DFT results

| Crystal | System | Method | Remark | Result |
|---|---|---|---|---|
| near-interface Ga dangling bond (three N neighbours) with an extra Cl, SiO2 on polar-face GaN | 0.6 Å deep in GaN, interface 1, Ga-face (0001) GaN/SiO2 | HISS | one site in one model; the site was built around H, so may be tight; a lower structure may be missing; the passivant doesn't stay bonded at the defect; the defect moves or rebonds away from this site; not checked against measurements | final-minus-initial energy of the passivation reaction, exchanging atoms with molecular Cl2, at EF = Ev + Eg/2 of GaN -1.29 eV; HCl-based passivation reaction energy with 1/2 H2 by-product (negative if exothermic), Fermi energy at mid-gap of GaN -0.27 eV |
| an O vacancy with added Cl near the interface of amorphous SiO2 on amorphous InGaZnO4 | 5.6 Å into the amorphous SiO2 from interface 1 | r²SCAN | one site in one model; a lower state of another sort isn't counted; not checked against measurements | ΔE of the passivation reaction with Cl2 molecules as reference, EF = midgap of a-InGaZnO4 (ΔE < 0 exothermic) -1.88 eV; ΔE_pass for HCl → passivated defect + 1/2 H2, EF at midgap of a-InGaZnO4 (negative = exothermic) -0.91 eV |
| O vacancy plus Cl close to the interface between orthorhombic-phase Hf0.5Zr0.5O2(100) and amorphous Al2O3 | 0.7 angstroms inside the Al2O3 (amorphous) from interface 1 | HISS | one site in one model; a lower structure may be missing; not checked against measurements | passivation energy E_pass (Cl2-molecule reference, negative = exothermic) at midgap Fermi level of orthorhombic Hf0.5Zr0.5O2 0.06 eV; passivation reaction energy (negative if exothermic) from HCl, releasing 1/2 H2 (Fermi level at mid-gap of orthorhombic Hf0.5Zr0.5O2) 1.07 eV |